DFT results

r²SCAN+rVV10 predicts that LaY3Mn4Si4 [P4mm] has a current spin polarization of 0.00 %, a root mean square Fermi velocity of 1.33 10⁵ m/s, an ω_p,min over all directions of 0.88 eV, a ρλ product of 81.7 10⁻¹⁶ Ω m², a ρλ along the best axis of 77.3 10⁻¹⁶ Ω m² and a ρλ along the worst axis of 92.3 10⁻¹⁶ Ω m². r²SCAN+rVV10 predicts that YMnGe (yttrium manganese germanide) [No. 62] has a current spin polarization of 0.00 %, a root mean square Fermi velocity of 1.38 10⁵ m/s, an ω_p,min over all directions of 0.91 eV, a ρλ product of 53.5 10⁻¹⁶ Ω m², a ρλ along the best axis of 36.0 10⁻¹⁶ Ω m² and a ρλ along the worst axis of 83.8 10⁻¹⁶ Ω m².